Computed values

Formula & Space group & System & Method & Remark & Result \\
\hline
YPd4Au3 & Pmma & Pt_Au center (site 2 of 3), sublattice concentration 1/12 & r2SCAN+rVV10+SOC & - & density of states within about 0.4 eV of the Fermi energy 0.364 states/eV per atom \\
Ba2Pt6BSb & R-3m & - & rev-vdW-DF2 & - & density of states within about 0.4 eV of the Fermi energy 0.434 states/eV per atom \\
β-PdCu & - & - & vdW-DF3-opt2 & - & density of states within about 0.4 eV of the Fermi energy 1.113 states/eV per atom \\
Ti2RuZn & P4/mmm & Ga_Zn center, sublattice concentration 1/8 & HSEsol & - & density of states within about 0.4 eV of the Fermi energy 0.299 states/eV per atom \\
AuSnSb & P2_13 & - & TM & - & density of states within about 0.4 eV of the Fermi energy 0.425 states/eV per atom \\
HfTi2VN4 & P4mm & O_N center (next to 1 Hf and 5 Ti), sublattice concentration 1/16 & r2SCAN & - & density of states within about 0.4 eV of the Fermi energy 0.529 states/eV per atom \\
NbRu2Ni & P4/mmm & Zr_Nb center, sublattice concentration 1/8 & rev-vdW-DF2 & - & density of states within about 0.4 eV of the Fermi energy 0.861 states/eV per atom \\
LuMnRuSi2 & I-4m2 & - & PBEsol & - & density of states within about 0.4 eV of the Fermi energy 0.522 states/eV per atom; electron spin polarization in an energy window around EF -22.56 %; Voigt–Reuss–Hill shear modulus 79.28 GPa; E_Hill 204.2 GPa; elastic constant C11 240.4 GPa; elastic constant C12 120.8 GPa \\
Fe4CoPt3 & C2/m & Ag substituting for Pt (next to 4 Co and 8 Fe), 1 in 12 & optB86b-vdW & doubtful: the result may owe much to the strain of another method's geometry & density of states within about 0.4 eV of the Fermi energy 0.841 states/eV per atom; electron spin polarization in an energy window around EF -49.65 % \\
Au3In4Sn2 & P-3m1 & - & PBEsol & - & density of states within about 0.4 eV of the Fermi energy 0.350 states/eV per atom \\
Y5NiTe4 & I4/m & - & HSE06 & - & density of states within about 0.4 eV of the Fermi energy 0.552 states/eV per atom \\
Ag2V3S6Se & P31m & - & LDA & - & density of states within about 0.4 eV of the Fermi energy 0.485 states/eV per atom \\
Zr4PtSi & P4/mcc & - & HSE06 & - & density of states within about 0.4 eV of the Fermi energy 0.737 states/eV per atom \\
Hf2SnS5Te & P3m1 & V_Hf[0] center (3-fold site), 36 atoms per supercell & r2SCAN+D3(BJ) & - & density of states within about 0.4 eV of the Fermi energy 0.116 states/eV per atom \\
Ta15Ru & Pm-3m & neutral Ta vacancy (site 1 of 4), 32-atom cell & PBEsol & - & density of states within about 0.4 eV of the Fermi energy 1.111 states/eV per atom \\
BaIrGe & P2_13 & - & PBEsol & - & density of states within about 0.4 eV of the Fermi energy 0.628 states/eV per atom; Voigt–Reuss–Hill shear modulus 14.47 GPa; E_Hill 40.80 GPa; elastic constant C11 91.47 GPa; elastic constant C12 68.11 GPa; elastic constant C44 16.69 GPa \\
Sr2Zn3SnGe4 & P-4m2 & - & PBEsol & - & density of states within about 0.4 eV of the Fermi energy 0.233 states/eV per atom \\
Fe3Pd5 & Cmmm & V_Pd[0] center (site 1 of 3), 32 atoms per supercell & PBEsol & - & density of states within about 0.4 eV of the Fermi energy 0.870 states/eV per atom; electron spin polarization in an energy window around EF -57.30 %; net spin magnetization integrated over the cell 42.9 Bohr magnetons; largest local spin magnetic moment μ_spin 3.162 Bohr magnetons \\
Mg2TiSn & P4/mmm & In_Mg center, sublattice concentration 1/16 & PBEsol & - & density of states within about 0.4 eV of the Fermi energy 0.673 states/eV per atom \\
Zr2V3Ir & R-3m & Mo_V center, sublattice concentration 1/12 & HSE06 & doubtful: the average over energy may be far from the value at the Fermi level itself, and can even change the other way & density of states within about 0.4 eV of the Fermi energy 0.470 states/eV per atom \\
NiNb2S4Se2 & - & freestanding sheet & r2SCAN+SOC & - & density of states within about 0.4 eV of the Fermi energy 0.176 states/eV per atom \\
CoPt6Sn & P4/mmm & C_i[0] center, 32 atoms per supercell & r2SCAN & - & density of states within about 0.4 eV of the Fermi energy 0.657 states/eV per atom; electron spin polarization in an energy window around EF 7.58 %; largest local spin magnetic moment μ_spin 2.444 Bohr magnetons \\
MgTiIrRh & F-43m & - & SCAN+rVV10 & - & density of states within about 0.4 eV of the Fermi energy 0.203 states/eV per atom \\
A15 Ta3Au & - & Sb_Au center, sublattice concentration 1/16 & HSE12s & - & density of states within about 0.4 eV of the Fermi energy 0.867 states/eV per atom \\
Ti4ZnInN2 & P-6m2 & V_In[0] center, 32 atoms per supercell & r2SCAN & - & density of states within about 0.4 eV of the Fermi energy 0.548 states/eV per atom \\
Cs2AgPbCl6 & I4/m & - & MS-PBEl & - & density of states within about 0.4 eV of the Fermi energy 0.168 states/eV per atom \\
La4AgAu3Si4 & Imm2 & - & r2SCAN & - & density of states within about 0.4 eV of the Fermi energy 0.466 states/eV per atom; Voigt–Reuss–Hill shear modulus 45.59 GPa; E_Hill 117.2 GPa; Poisson's ratio νH in the Hill approximation 0.285; polycrystalline P-wave velocity 4.335 km s⁻¹; transverse wave speed cT in a polycrystalline solid 2.378 km s⁻¹ \\
Zr2PdAu3 & P4mm & - & r2SCAN+SOC & - & density of states within about 0.4 eV of the Fermi energy 0.366 states/eV per atom \\
Hf2Pt9Bi & P4/mmm & Hf_Pt[0] center (site 3 of 4), 24 atoms per supercell & r2SCAN & - & density of states within about 0.4 eV of the Fermi energy 0.462 states/eV per atom \\
Li2IrSi3 & P6_3/mmc & - & HSE12 & - & density of states within about 0.4 eV of the Fermi energy 0.213 states/eV per atom \\
Ti2Sn & P6_3/mmc & - & HISS & - & density of states within about 0.4 eV of the Fermi energy 0.387 states/eV per atom \\
Sc4PdAu2Ga & R-3m & Zn_Ga center, sublattice concentration 1/4 & r2SCAN+SOC & - & density of states within about 0.4 eV of the Fermi energy 0.633 states/eV per atom \\